Compound & System & Functional & Remark & Areal density of contacts from the film's O to the electrode's Rh [per nm²] & Shortest length of contacts from the film's O to the electrode's Rh [Å] & Mean length of contacts from the film's O to the electrode's Rh [Å] & Areal density of contacts from the film's Hf to the electrode's Rh [per nm²] & Shortest length of contacts from the film's Hf to the electrode's Rh [Å] & Mean length of contacts from the film's Hf to the electrode's Rh [Å] \\
\hline
short-circuited Rh/o-Hf$_{0.5}$Zr$_{0.5}$O$_2$/Rh heterostructure (polar Pca2_1 phase, all layers (111)-oriented) & 6 cation planes thick, ordered alloy, fcc Rh strained to fit the film, abrupt single-domain model, polarization counted from cubic fluorite, with 1 O added for each outermost cation at its top interface, polarized toward the top interface, at the interface that the polarization points away from & r2SCAN+rVV10 & not checked against measurements & 11.0 & 1.96 & 2.17 & 15.5 & 2.95 & 3.40 \\